[DFT (r2SCAN)] Rb3Lu2(AsO4)3 in Ia-3d: average volume per atom = 15.0 Å³/atom
[DFT-PBEsol] Sc2CSb in P6_3/mmc: electrical resistivity of a square nanowire 8 nm wide at room temperature = 30.3 micro-ohm cm
[r2SCAN+rVV10, from the optical spectrum] Na2Ta3O6 in P6322: Drude plasma energy ħω_p = 2.17 eV
[hybrid DFT (HSE06)] CaCuICl2 in P-3m1: calculated bandgap = 3.35 eV
[r2SCAN, averaged at 300 K] Sr2ThMn2As4 in R-3m: average hole effective mass = 0.64 m₀
[r2SCAN+rVV10] Na2AgBiBr6 in R3: highest piezoelectric coupling k² for thickness-longitudinal vibration = 0.4 %, d33,max = 8.3 pC/N, maximum longitudinal piezoelectric constant e33 = 0.12 C m⁻², maximum piezoelectric voltage constant g33 = 94.0 mV m/N, hydrostatic piezoelectric coefficient dh = 5.1 pC/N, highest piezoelectric charge constant in shear = 17.3 pC/N
[r2SCAN+rVV10] Li6SiAs in P-6m2: average volume per atom = 16.2 Å³/atom
[DFT (r2SCAN)] Cs4ThO4 in P4_2/nmc: magnetic moment = 0.00 μB per atom
[DFT-PBEsol] LiIr2Sn in Fm-3m: formation energy from the elements = -0.24 eV per atom
[r2SCAN+D4] BiBrCl2 in Immm: formation energy from the elements = -1.03 eV per atom
[DFT-PBEsol] MgPd4In3 in Im-3m, wavelength: 633, thickness: 10: smallest eigenvalue of the plasma frequency tensor = 7.48 eV, Ep,mid/Ep,max of the three principal plasma energies = 1, energy width of the hyperbolic regime = 0.00 eV, reflectivity difference ΔR between polarisations at λ = 633 nm = 0 points
[r2SCAN+rVV10] Li2SiP2 in Cc: D_calc = 2.03 g/cm^3, energy relative to competing phases = 20 meV atom⁻¹, atomisation energy per atom = 3.63 eV per atom